Compound	Case	Theory	Remark	Result
Si(111) surface with each topmost Si atom bonded to one Br atom	etch step (*Si)3SiBr + H2O(g) + H2O(g) → (*Si)3Si(OH) + HBr(g) + H2O(g) (H2O replacing Br, with a second H2O as the proton's relay), 1.15 nm² cell	HSE06-D3(BJ)//r²SCAN+rVV10	r2SCAN+rVV10 missed its lab check on barriers	activation barrier (from the adsorbed state) 1.61 eV; transition-state energy (relative to the separated reactants) 1.13 eV; reverse barrier (from the adsorbed products) 1.64 eV
amorphous SiO2 with 2.1 OSiMe3 and 2.1 OH per nm²	etch step (*O)3Si(OSi(CH3)3) + HF(g) + NH3(g) → (*O)3SiF + NH3(g) + Si(CH3)3(OH)(g) (HF replacing OSi(CH3)3, with NH3 as the proton's relay), at the Si that starts bonded to O at 1.59, O at 1.61, O at 1.65 and O at 1.65 Å, whose 1.59 Å bond breaks, 1.45 nm² cell	HSE06-D3(BJ)//r²SCAN+rVV10 with a ωB97M-V cluster correction	r2SCAN+rVV10 missed its lab check on barriers; one patch of a glass that a learned potential made; one site of one small amorphous model; the saddle covers only part of the step	activation barrier (from an intermediate) 1.31 eV; transition-state energy (relative to the separated reactants) -0.45 eV; reverse barrier (from an intermediate) 0.81 eV; overall barrier (largest rise from any state to a later one, desorption included) 1.89 eV